DFT results

## K3OBr in No. 127, neutral missing bromine atom (v_Br), 30 atoms per supercell
evGW@r2SCAN results
calculated energy gap between occupied and unoccupied states: 1.827 eV

## Ca2HfO4 in No. 55, (100) slab, 14.2 Å slab
r2SCAN+SOC results
ionization potential: 5.87 eV